According to B3LYP, trigonal SrRuFeO6 (strontium ruthenium iron oxide) [P-31c] (remark: doubtful: it includes the strain energy of another functional's geometry) has an energy difference ΔE with respect to the P312 ordered configuration of -0.577 meV per atom.
According to BEEF-vdW, BaRhBiO6 [P-31c] (remark: doubtful: it includes the strain energy of another functional's geometry) has an energy difference ΔE with respect to the P312 ordered configuration of -1.470 meV per atom.
According to BEEF-vdW, LaPtSbO6 [P-31c] has an energy difference ΔE with respect to the P312 ordered configuration of -0.180 meV per atom.